Calculated properties

Formula & Symmetry & Theory & Electron density of states mass [m_e] & Effective density of conduction states at 300 K [per cm³] & Distance to the next conduction band [eV] & Hole mass [m_e] & Hole density of states mass [m_e] & Effective density of valence states at 300 K [per cm³] \\
\hline
CaNH & Pnma & r2SCAN & 0.38 & 5.8e+18 & 0.92 & 0.69 & 1.1 & 2.8e+19 \\
Na3PrPm2S6 & C2/m & r2SCAN & 1.3 & 3.9e+19 & 0.50 & 1.4 & 4.4 & 2.3e+20 \\